Compound  System  Theory  ⁷⁵As nuclear quadrupole coupling constant [MHz]  Spin density integrated over the atom's Voronoi cell [electrons]
zinc-blende GaAs  Pt interstitial, charge +1, spin 1/2, about C1 symmetry, nucleus: As with 4 Ga at 2.41 to 2.47 Å, 3.93 Å from the atom with the most spin  DD-PBE0 on HSE06 geometries  26.6  0.029